Calculated properties

Electrons in the conduction band of monoclinic Nb<sub>3</sub>BiO<sub>9</sub> (No. 11) was studied in HSE06 + spin-orbit coupling, where its largest ratio of power factor to scattering time at 300 K equals 13 ×10¹⁰ W/(m K² s), its largest ratio of power factor to scattering time at 600 K equals 26 ×10¹⁰ W/(m K² s) and its largest ratio of power factor to scattering time at 900 K equals 32 ×10¹⁰ W/(m K² s).